{"formula": "anti-CdI2-type Ti₂O", "sg": "#164", "case": "+1% uniaxial deformation along [11̄00]", "xc": "DFT (PBEsol)", "DOS near E_F (about ±0.2 eV) [states/eV per atom]": 0.365, "Fermi velocity averaged over the Fermi surface [10⁵ m/s]": 3.636, "elastic strain energy [meV atom⁻¹]": 0.979, "axial stress under uniaxial loading (tensile positive) [GPa]": 2.672}
{"formula": "AgRuLu₂C", "sg": "#123", "case": "in the La₂RuAgC lattice", "xc": "HSE06 hybrid DFT", "DOS near E_F (about ±0.2 eV) [states/eV per atom]": 0.431}
{"formula": "CrAu₂O₂", "sg": "#164", "xc": "PBEsol+U", "remark": "doubtful", "DOS near E_F (about ±0.2 eV) [states/eV per atom]": 0.334}
{"formula": "Cu₃W₄", "sg": "#191", "xc": "DFT-LDA", "DOS near E_F (about ±0.2 eV) [states/eV per atom]": 0.831}
{"formula": "LaAuSn", "sg": "P63/mmc", "xc": "HSE06 hybrid DFT", "DOS near E_F (about ±0.2 eV) [states/eV per atom]": 0.372}
{"formula": "SnPdNi₂", "sg": "#194", "xc": "DFT-LDA", "DOS near E_F (about ±0.2 eV) [states/eV per atom]": 0.626}
{"formula": "NiAuS₂", "sg": "#166", "xc": "TASK", "DOS near E_F (about ±0.2 eV) [states/eV per atom]": 0.644, "Fermi velocity averaged over the Fermi surface [10⁵ m/s]": 3.579}
{"formula": "W₂TiN₃", "sg": "#8", "xc": "DFT (PBEsol)", "DOS near E_F (about ±0.2 eV) [states/eV per atom]": 0.315, "direction-averaged Drude plasma frequency [eV]": 4.281, "direction-averaged ρλ [10⁻¹⁶ Ω m²]": 13.08}
{"formula": "HfWRuC", "sg": "P-6m2", "xc": "DFT-LDA", "DOS near E_F (about ±0.2 eV) [states/eV per atom]": 0.480}
{"formula": "In₂PSb", "sg": "#160", "case": "3 GPa", "xc": "r2SCAN meta-GGA", "DOS near E_F (about ±0.2 eV) [states/eV per atom]": 0.025}
{"formula": "AlZn₃Li₂", "sg": "#166", "xc": "N12", "DOS near E_F (about ±0.2 eV) [states/eV per atom]": 0.275}
{"formula": "AlPt₃", "sg": "#221", "case": "-2.25% uniaxial deformation along [111]", "xc": "r2SCAN meta-GGA", "DOS near E_F (about ±0.2 eV) [states/eV per atom]": 0.634, "Fermi velocity averaged over the Fermi surface [10⁵ m/s]": 4.059, "elastic strain energy [meV atom⁻¹]": 7.601, "axial stress under uniaxial loading (tensile positive) [GPa]": -7.425}